Compound & Case & Method & Remark & Relative energy vs. surface H [eV] \\
\hline
interstitial hydrogen impurity just beneath the (110) face of tungsten & least strongly bound atom of the H adlayer (10.5 nm⁻², 6 per cell), lowest-energy site at a depth of 2.15 to 4.3 Å, other adatoms remaining on the surface & RPBE on rescaled rev-vdW-DF2 geometries & the same calculation in rev-vdW-DF2 missed its lab check on pure metals & 1.58 \\